Task: estimate the DFT (PBE) result for AgCuS (copper silver sulfide) (Cmcm).
Answer: longest distance from Ag to its first shell of neighbours 2.440 Å

Task: estimate the DFT (PBEsol) result for Ag5NiSn2 (Pmmn).
Answer: longest distance from Ag to its first shell of neighbours 3.087 Å